Calculated properties

## bare Ru(0001), reaction HfCp2Me2 → C12H15Hf* + H* (by C-H scission; HfCp2Me2 = bis(cyclopentadienyl)dimethylhafnium) at a full inhibitor layer of pyridine (bound by pyridine → pyridine*; 2.5 per nm²), 1.57 nm² cell
r2SCAN+rVV10 results
remark: the inhibitors move aside, over an unknown barrier
reacting C-H distance at the transition state: 1.79 Å
reacting H-Ru distance at the transition state: 1.70 Å
reacting C-Ru distance at the transition state: 2.34 Å

## bare (111) face of copper, reaction Hf(NMe2)4 → C8H23HfN4* + H* (by C-H scission; Hf(NMe2)4 = tetrakis(dimethylamido)hafnium) at a full inhibitor layer of 3-hexyne (bound by hexyne → C6H9* + ½ H2; 2.7 per nm²), 1.48 nm² cell
r2SCAN+rVV10 results
remark: an unconfirmed saddle; the inhibitors move aside, over an unknown barrier
reacting C-H distance at the transition state: 2.15 Å
reacting H-Cu distance at the transition state: 1.76 Å
reacting C-Cu distance at the transition state: 3.07 Å

## bare (110) face of tungsten, reaction HfCp(NMe2)3 → C11H22HfN3* + H* (by C-H scission; HfCp(NMe2)3 = (cyclopentadienyl)tris(dimethylamido)hafnium) at a full inhibitor layer of 1,3-dimethylimidazol-2-ylidene (bound by IMe → C5H7N2* + ½ H2; 3.4 per nm²), less one molecule per cell,, 1.48 nm² cell
r2SCAN+rVV10 results
reacting C-H distance at the transition state: 1.49 Å
reacting H-W distance at the transition state: 1.83 Å
reacting C-W distance at the transition state: 2.20 Å

## bare (110) face of molybdenum, reaction GaMe3 → C3H8Ga* + H* (by C-H scission; GaMe3 = trimethylgallium) at a full inhibitor layer of (dimethylamino)trimethylsilane (bound by SiMe3(NMe2) → SiC5H14N* + ½ H2; 2.0 per nm²), 1.54 nm² cell
r2SCAN+rVV10 results
remark: other bonds change too; the inhibitors move aside, over an unknown barrier
reacting C-H distance at the transition state: 1.49 Å
reacting H-Mo distance at the transition state: 2.13 Å
reacting C-Mo distance at the transition state: 2.20 Å